{"compound": "SiH2I on Si-terminated tetragonal MoSi2(112) with 5.6 preadsorbed I atoms per nm²", "system": "simulation cell of 1.24 nm² in the surface plane", "method": "rev-vdW-DF2", "remark": "the surface itself rearranges; the layer rearranges into a higher form than its reference, and a lower one may exist; an adsorbed state may be short-lived; the search may have missed a lower arrangement of the layer", "q_ads (Bader) [e]": 0.01, "adsorption-induced work function shift Δφ [eV]": -0.14, "top harmonic vibrational frequency of the adsorbed species [cm⁻¹]": 2179}
{"compound": "amorphous Ga-Zn oxide (Ga:Zn = 2:1)", "system": "O atom (bonded to 2 Ga and 1 Zn; 2.70 Å from the defect) at interstitial H (charge -1; as a hydroxyl; nearest metals Ga at 2.4 Å, Zn at 2.6 Å, Zn at 2.7 Å, Zn at 3.1 Å and Ga at 3.2 Å)", "method": "DFT (r2SCAN)", "remark": "such values missed their lab check; a learned potential made the glass; metals trap two of the electrons; the sign means little, as η is near 1", "NQCC C_Q for ¹⁷O [MHz]": 5.44, "ηQ": 0.96}